Compound; Symmetry; Case; Theory; Remark; Result
SrB2C2; I4/mcm; -; PBEsol; -; formation enthalpy -0.31 eV per atom
MoWNbSi6; Fmm2, no. 42; -; PBEsol; -; V/N 13.7 Å^3/atom
Bi2OS2; Ibam, no. 72; +1.5% shear strain between [100] and [001]; PBEsol; without LO-TO splitting; highest phonon wavenumber at q = 0 (without LO–TO splitting) 441 cm⁻¹
ordered LaSb0.2P0.8; Immm, no. 71; -; LDA; -; near-Fermi-level density of states (DOS, window half-width ≈ 0.2 eV) 0.147 states/eV per atom